TaWN2 (P-6m2), -2.4% biaxial strain in the (0001) plane
functional: DFT-PBEsol
V/N: 10.0 A^3/atom

CsRbWO4 (I-4)
functional: DFT-PBEsol
V/N: 30.4 A^3/atom